Computed values

crystal, space group, case, functional, remark, result
first intermediate in the aqueous cleavage of the Si-N bond of Si(CH3)(NH2)2-NHSiH3 (a cluster model of SiCN) by HF with H3O⁺, -, "3 further explicit waters, etchant at 1 mol/L, its parts already together, associative path; at this point: adduct", B3LYP-D4/C-PCM, -, interatomic distance r(Si-N) for the bond to the departing group 1.720 Å; Si–F bond distance (new bond) 1.744 Å; angle between the newly formed bond and the leaving-group bond 90 °
the gas-phase dissociative electron attachment e⁻ + AlH3(CO) → AlH2(CO) + H⁻, -, -, CCSD(T)//ωB97X-D3(BJ), not checked against measurements, 0 K thermochemical limit for the reaction 2.58 eV
amorphous In-Zn oxide (In:Zn = 1:3), -, "O atom (neighbours Zn at 1.93 Å (which has 4 O), Zn at 1.93 Å (4 O), Zn at 2.05 Å (4 O), In at 2.12 Å (6 O)), defect-free, quenched sample 4, 1 eV broadening, energy scale calibrated to ZnO's measured peak", r2SCAN with half a core hole, not checked against measurements; a learned potential made the glass, X-ray absorption cross-section σ at O K-edge peak 1 of 3 0.91 Mb; maximum cross-section σ_max of O K-edge absorption peak 2 of 3 0.96 Mb; O K-edge absorption cross section at the 3rd of 3 peaks 0.56 Mb
clean (0001) facet of α-Al₂O₃, -, "reaction Al(CF3COO)* + CF3COOH(g) → Al(CF3COO)2* + H* (on O) at a top Al atom (originally bonded to 3 O), simulation cell with a 1.37 nm² cross-section parallel to the surface", ωB97M-V//r2SCAN+rVV10, not checked against measurements; a state may be metastable, reaction energy of the ligand's uptake -3.15 eV
an extra O atom in amorphous Ta50Si20N30, -, "mean over cells, most stable site half filled in equilibrium with ideal triplet O2 gas", PBEsol on rescaled r2SCAN geometries, "not checked against measurements; the glass itself settled at a site, which makes this unsure; a learned potential made the glass", log10 of the gas pressure in bar at 25 °C -102.2; log10 of the gas pressure in bar at 100 °C -79.8; log10 of the gas pressure in bar at 400 °C -40.1
isolated system of one neutral strontium atom and one neutral palladium atom, -, "collision treated classically, repulsive wall only, lowest state found, as a function of relative translational energy", scalar-relativistic r2SCAN, not checked against measurements, momentum-transport cross section for collisions at 100 eV 4.62 Å²; momentum-transport cross section for collisions at 300 eV 3.03 Å²; momentum-transport cross section for collisions at 1000 eV 1.74 Å²; momentum-transport cross section for collisions at 3000 eV 0.913 Å²
an O vacancy near the interface of SiO2 on relaxed Si0.25Ge0.75(001), -, "0.1 Å into the Si0.25Ge0.75 from interface 1, total charge 0, reaction: Si-Si + H2O → Si-OH + H-Si", r2SCAN+rVV10 + transition-state theory with a kT/h prefactor, one path at one site in one model; not checked against measurements, "lg(kf/s⁻¹), ZPE-corrected, at 125 °C -11.2; lg(kf/s⁻¹), ZPE-corrected, at 400 °C -1.1; log10 of the ZPE-corrected reverse rate constant in s⁻¹ at 125 °C -8.8; log10 of the ZPE-corrected reverse rate constant in s⁻¹ at 400 °C 0.3"
Y2Al3Si2, C2/m, "r2SCAN structure, axes b < c < a", hybrid DFT (HSE06), -, average carrier speed at the Fermi level 8.22 ×10⁵ m/s
an O vacancy with 2 N in place of 2 O beside it near the interface of amorphous Al2O3 on amorphous InGaZnO4, -, 0.7 Å into the amorphous InGaZnO4 from interface 2, hybrid DFT (HSE06), one site in one model, net spin magnetic moment in charge state +4 0.00 μ_B
gaseous GeCl3(StBu), -, -, PBE0-D3(BJ), -, dipole moment 3.59 D; E(HOMO) -7.65 eV; computed HOMO-LUMO energy gap 5.71 eV; zero-point vibrational energy (ZPVE) 337.0 kJ/mol; S°_298 482 J/(mol K); strongest IR band position (harmonic) 438 cm^-1
*CH₃N(CH₃)CH₂CHN(CH₃)CH₃ + *O → *CH₃N(CH₃)CHCHN(CH₃)CH₃ + *OH on Co(0001), -, -, harmonic transition-state theory on r2SCAN+rVV10//rev-vdW-DF2, the same calculation in rev-vdW-DF2 missed its lab check on barriers, "log10 of the forward rate constant in s⁻¹ at 200 °C, per site at unit coverages 2.2; log10 of the forward rate constant in s⁻¹ at 300 °C, per site at unit coverages 4.1; log10 of the forward rate constant in s⁻¹ at 400 °C, per site at unit coverages 5.5; log10 of the backward rate constant in site⁻¹ s⁻¹ at 300 °C and unit coverages 2.5"
monoclinic zirconium oxide, P2₁/c, "silicon atom occupying a zirconium lattice site, charge -1, spin 1/2, about C1 symmetry, nucleus: Zr with 7 O at 2.04 to 2.28 Å, 3.46 Å from the atom with the most spin", r2SCAN on HSE06 geometries, the isotropic part lacks core polarization; in a test radical the isotropic part was over 25% off the all-electron value, ⁹¹Zr anisotropic hyperfine coupling constant b (A∥ = a + 2b) -1.09 MHz
oxygen vacancy (V_O) in amorphous indium gallium zinc oxide with In:Ga:Zn = 2:1:3, -, "sample #3, 162 atoms", HSE06 (relaxed in HSE06), a learned potential made the glass; not checked against measurements; the RPA puts such levels lower in energy; corrected for the glass's own relaxation, EC − ε(+2/0) with each charge state at its lowest-energy site -0.61 eV
wurtzite AlN doped with 33.3% Sc on the cation sites, -, "(0001) film, in-plane biaxial strain 0%, a single quasi-random Al₃₂Sc₁₆N₄₈ configuration", DFT (LDA), the same calculation in HSE06 missed its lab check, computed electronic band gap (counting any defect levels) 3.14 eV
the gas-phase reaction SiMe3(OPh) → SiMe3 + OPh, -, -, PBE0-D3(BJ), not checked against measurements, bond dissociation energy at 298 K (as an enthalpy) 400.4 kJ/mol; ΔS of reaction at T = 298 K and p = 1 bar 183 J/(mol K)
gas-phase electron-impact dissociative ionization e + NiF(OH) → Ni(OH)⁺ + F + 2e, -, -, CCSD(T)//ωB97X-D3(BJ), not checked against measurements, 0 K thermochemical limit for the reaction 13.61 eV
Ge(100)-2×1 with the dangling bond of every dimer atom saturated by one H, -, "etch step (*Ge)2(*GeH)GeF + HF(g) → (*Ge)2GeF2 + *GeH2 (HF breaking the Ge-Ge dimer bond), computational cell spanning 1.28 nm² in the surface plane", transition-state theory on HSE06-D3(BJ)//r2SCAN+rVV10, r2SCAN+rVV10 missed its lab check on barriers, "log10 reaction rate (s⁻¹ per free site, from gas, 1 Torr, 25 °C) -14.5; log10 reaction rate (s⁻¹ per free site, from gas, 1 Torr, 250 °C) -6.8; log10 reaction rate (s⁻¹ per free site, from gas, 1 Torr, 600 °C) -2.6; log10 of the rate constant in s⁻¹ for reaction from the adsorbed state at 25 °C -11.4; log10 of the rate constant in s⁻¹ for reaction from the adsorbed state at 250 °C -1.0; log10 of the rate constant in s⁻¹ for reaction from the adsorbed state at 600 °C 4.5"
"aluminum-doped HfO₂ in the polar Pca2_1 phase, Al on 6.25% of cation sites with compensating V_O on 1.56% of O sites", -, "(001) film, -2% biaxial strain, Hf₃₀Al₂O₆₃ SQS cell, single domain, axis 1 = long axis, axis 3 ∥ P (fluorite reference)", r2SCAN+rVV10, not checked against measurements, stiffness matrix element C44 79 GPa; stiffness matrix element C55 83 GPa; stiffness matrix element C66 129 GPa
"SiO₂ (amorphous, densified)", -, "one H2 molecule, at the top of the barrier for crossing a ring of 6 Si and 6 O at one periodic cell's bottleneck, centred 1.85 Å from the nearest atom of the undisturbed structure, closest gas–glass contact H–O 2.06 Å", r2SCAN+rVV10, the glass is a bond-switching model, largest harmonic wavenumber of the guest species with the host immobilized 4520 cm^-1; 2nd highest harmonic frequency of the guest (host atoms fixed) 930 cm^-1; harmonic wavenumber ν̃ of the 3rd highest guest mode in a rigid glass matrix 820 cm^-1; 4th highest harmonic normal-mode frequency of the gas species with the glass network fixed 720 cm^-1; 5th highest harmonic normal-mode frequency of the gas species with the glass network fixed 370 cm^-1
"free-standing α-Al₂O₃(10-10) thin film (corundum, R-3c, 8 cation layers)", -, "indexed on a 4.8 × 4.8 × 13.0 Å cell, 2×1 cell, bare, doped with 1 Y for Al per 123 Å² cell, dopants in the outermost cation layer", PBEsol on r2SCAN+rVV10 geometries, the same calculation in r2SCAN+rVV10 missed its lab check, dopant segregation energy E_seg referenced to the film's middle layers (negative when segregation is favoured) -1.866 eV per Y
"bare CoSi2(111), ending in a Si-Co-Si trilayer", -, "C atom (in C2H6N; bonded to 3 H and N; one of 2 alike) of reacted Sn(NMe2)4 (split into C6H18N3Sn (on Co and Si) and C2H6N (on Si)), coverage 0.91 per nm²", PBEsol ΔSCF on r2SCAN+rVV10 geometries, not checked against measurements; other products may be lower, "C 1s core-level shift (CLS) from C bonded to 3 H and one N in the isolated Sn(NMe2)4 molecule, aligned to the vacuum level by adding the adsorbate-free slab's work function -0.46 eV"
NiSc₂, Fd-3m, crystal structure from r2SCAN, PBEsol + Boltzmann transport with a constant relaxation time, the same calculation in r2SCAN missed its lab check on Hall coefficients for a constant mean free path, "ordinary RH at 295 K (low-field limit, negative if electron-like) 25.5 ×10⁻¹⁰ m³/C"
gaseous PH(SiH3)⁺, -, "singlet, rearranged, cation of: hydrido(silyl)phosphorus", ωB97X-D3(BJ), -, ZPE correction 0.920 eV; smallest harmonic wavenumber 345 cm^-1; maximum harmonic wavenumber ν̃_max 2496 cm^-1
the gas-phase silylation Ru(CH3)Cp(CO)2 + SiH4 → Ru(SiH3)Cp(CO)2 + CH4, -, -, PBE0-D3(BJ)//ωB97X-D3(BJ), "not checked against measurements; part of the path wasn't followed, so the barrier may be higher", "ΔH‡ (298 K, singlet path, vs. separated reactants) 136.4 kJ/mol"